{"formula": "GaZnAg2Pd4", "sg": "P4/mmm", "case": "constrained to the Pd4Ag2ZnHg lattice", "xc": "r²SCAN+SOC", "N(E) within ~0.2 eV of E_F [states/eV per atom]": 0.284}
{"formula": "hexagonal tungsten carbide", "xc": "SCAN", "N(E) within ~0.2 eV of E_F [states/eV per atom]": 0.136}
{"formula": "Zn2Sn2SeTe3", "sg": "Cmmm", "xc": "r²SCAN", "N(E) within ~0.2 eV of E_F [states/eV per atom]": 0.251}
{"formula": "AgCu2Al", "sg": "Pm", "xc": "GGA-PBEsol", "N(E) within ~0.2 eV of E_F [states/eV per atom]": 0.282}
{"formula": "MoTi4Si3", "sg": "Cmmm", "xc": "LAK", "N(E) within ~0.2 eV of E_F [states/eV per atom]": 0.797}
{"formula": "CdIrLi2", "sg": "I4/mmm", "xc": "SG4", "remark": "doubtful", "N(E) within ~0.2 eV of E_F [states/eV per atom]": 0.386, "⟨v_F⟩ [10⁵ m/s]": 5.630}
{"formula": "Zn3CoLa", "sg": "Pm-3m", "case": "P = 10 GPa", "xc": "r²SCAN", "N(E) within ~0.2 eV of E_F [states/eV per atom]": 0.564, "largest atomic spin magnetic moment [μB]": 0.650}
{"formula": "Hg4ZnTe5", "sg": "R-3m", "xc": "r²SCAN+rVV10", "N(E) within ~0.2 eV of E_F [states/eV per atom]": 0.514}
{"formula": "GaAlPBi", "sg": "Pmn21", "xc": "LDA", "N(E) within ~0.2 eV of E_F [states/eV per atom]": 0.067}
{"formula": "NbSiSe", "sg": "P4/nmm", "case": "ε_biax = +0.8% in the (001) plane", "xc": "LDA (VWN)", "N(E) within ~0.2 eV of E_F [states/eV per atom]": 0.451}
{"formula": "Hg2ZnSSe2", "sg": "P3m1", "case": "P = 6 GPa", "xc": "r²SCAN+D3(BJ)", "N(E) within ~0.2 eV of E_F [states/eV per atom]": 0.369}
{"formula": "AgLi3F6", "sg": "R3", "xc": "GGA-PBEsol", "remark": "doubtful: a missing or small moment may come from starting with too little spin, or none", "N(E) within ~0.2 eV of E_F [states/eV per atom]": 1.024}